DFT results

1. W3TaSi8 [C2/m]: DFT (PBE) unit-cell edge length a 8.582 Å, lattice constant b 3.240 Å, cell length c 12.58 Å
2. GeSi7 [P-43m], B substituting for Ge, 1 in 8: DFT (PBE) unit-cell edge length a 5.477 Å, average distance from the dopant site to its 4 nearest neighbors 2.084 Å, change in average atomic volume -1.673 %
3. Al3Ga3As5Sb [P3m1], Zn at the Al position (Zn(Al)) (site 2 of 3), 1/12 substitution: DFT (PBE) unit-cell edge length a 4.094 Å, cell length c 20.39 Å, average distance from the dopant site to its 4 nearest neighbors 2.485 Å, change in average atomic volume -0.425 %
4. Sn4Cu [Ccce]: DFT (PBEsol) unit-cell edge length a 6.286 Å, lattice constant b 11.81 Å, cell length c 6.276 Å, D_calc 7.677 g/cm3, mean nearest-neighbour (NN) spacing 2.753 Å, closest atom–atom distance 2.753 Å